Calculations on FeN2Sr in Cmce ((100) plane strained biaxially by +0.75%) with r2SCAN meta-GGA yield a theoretical VBM–CBM gap of 0.0 eV.
Calculations on W3Ta2NbAl2 in Pm with rSCAN yield a theoretical VBM–CBM gap of 0.0 eV.
Calculations on Mn5WZr4 in P4/mmm (using the Ti4WMn5 cell parameters) with r2SCAN meta-GGA yield a theoretical VBM–CBM gap of 0.0 eV.
With HSE06 hybrid DFT, we obtain for Ag2BGaSe4 in Aem2 a theoretical VBM–CBM gap of 1.0 eV.